{"formula": "ruthenium aluminide", "sg": "Pm-3m", "case": "helium trapped by the ruthenium vacancy, He coordination: 8 Al + 6 Ru", "xc": "r2SCAN", "remark": "not checked against measurements", "binding energy Eb between the vacancy and the He interstitial (zero-point vibrations omitted, positive if binding is favourable) [eV]": 3.10, "ZPE-corrected binding energy of interstitial helium to the vacancy (positive for attraction) [eV]": 3.12}
{"formula": "titanium disilicide", "sg": "Fddd", "case": "helium trapped by the titanium vacancy, He coordination: 10 Si + 4 Ti", "xc": "RPBE on rescaled r2SCAN geometries", "remark": "not checked against measurements", "binding energy Eb between the vacancy and the He interstitial (zero-point vibrations omitted, positive if binding is favourable) [eV]": 2.74, "vacancy trap binding energy for the helium interstitial (attraction positive, r2SCAN ZPVE included) [eV]": 2.75}
{"formula": "copper dialuminide", "sg": "I4/mcm", "case": "helium trapped by the aluminum vacancy, He coordination: 9 Al + 4 Cu", "xc": "r2SCAN", "remark": "not checked against measurements", "binding energy Eb between the vacancy and the He interstitial (zero-point vibrations omitted, positive if binding is favourable) [eV]": 1.38, "ZPE-corrected binding energy of interstitial helium to the vacancy (positive for attraction) [eV]": 1.39}